r²SCAN predicts that FrCsAu6Se4 (C2/m) (+2.4% biaxial strain in the (010) plane, other dimensions held) (remark: doubtful: it relaxed to a cell whose proportions differ from the given one's by over 8%) has a calculated electronic band gap of 2.41 eV. r²SCAN predicts that Ga4SbBi3 (R3m) (+1.12% shear strain between [1-100] and [0001]) has a calculated electronic band gap of 0.00 eV.